Task: estimate the r²SCAN result for tetragonal V4MoSb4 (vanadium molybdenum antimonide) (I4/m).
Answer: V/N 19.6 A^3/atom